Simulation summary

Ba2RhSbO6 [Fm-3m] by DFT-r2SCAN => net moment 0.00 μB per atom
CuBi2CsS4 [No. 36] by r²SCAN+rVV10 => net moment 0.00 μB per atom
Au3Ag5S4 [No. 166] by DFT-r2SCAN => net moment 0.00 μB per atom
Pd4AcNa [No. 216] by DFT-r2SCAN => net moment 0.00 μB per atom
LiCuZrS3 [Cmcm] by r²SCAN+rVV10 => net moment 0.00 μB per atom
YAsS [Pnma] by DFT-r2SCAN => net moment 0.00 μB per atom
Tl6Hg2Ba [No. 123] by r²SCAN+rVV10 => net moment 0.00 μB per atom
Mg2ZnPN [P4/mmm] by DFT-HSE06 => net moment 0.00 μB per atom
IrAlS [No. 198] by DFT-r2SCAN => net moment 0.00 μB per atom
Mg2BaGe2 [No. 139] by r²SCAN+rVV10 => net moment 0.00 μB per atom
MoY6O12 [No. 148] by DFT-r2SCAN => net moment 0.00 μB per atom
1T-PtS2 by r²SCAN+D4 => net moment 0.00 μB per atom
Cu3RhYb2 [No. 166] by DFT-r2SCAN => net moment 0.00 μB per atom
CdSrGeO4 [No. 82] by DFT-HSE06 => net moment 0.00 μB per atom
NaTe2O6 [No. 1] by DFT-r2SCAN => net moment 0.00 μB per atom
In2ZnSe4 [No. 11] by HSE06+D3 => net moment 0.00 μB per atom
BeIr3La2 [No. 166] by DFT-PBE => net moment 0.00 μB per atom
SrPbF5 [Cmcm] by DFT-r2SCAN => net moment 0.00 μB per atom
GaZnMg [No. 62] by DFT-r2SCAN => net moment 0.00 μB per atom
AlOBr [Pca21] by r²SCAN+rVV10 => net moment 0.00 μB per atom
Lu4B2O15C3 [No. 15] by DFT-r2SCAN => net moment 0.00 μB per atom
W2RbSbO8 [No. 9] by r²SCAN+rVV10 => net moment 0.00 μB per atom
antifluorite Ca2Si by DFT-HSE06 => net moment 0.00 μB per atom
AcBa2N2 [No. 164] by r²SCAN+rVV10 => net moment 0.00 μB per atom
Pt2Se5Br4 [No. 10] by r²SCAN+D4 => net moment 0.00 μB per atom
CuKI4 [No. 8] by r²SCAN+rVV10 => net moment 0.00 μB per atom
CdK2SiTe4 [No. 121] by r²SCAN+rVV10 => net moment 0.00 μB per atom
CaMgHf2N4 [R-3m] by DFT-r2SCAN => net moment 0.00 μB per atom
ordered MgPd2Ge0.5Si0.5 [No. 123] by DFT-r2SCAN => net moment 0.00 μB per atom
W3OsB2 [Fmm2] by DFT-r2SCAN => net moment 0.00 μB per atom
In2CdPd2 [No. 164] by DFT-PBEsol => net moment 0.00 μB per atom
Cs3SbOSe3 [Cmc21] by r²SCAN+rVV10 => net moment 0.00 μB per atom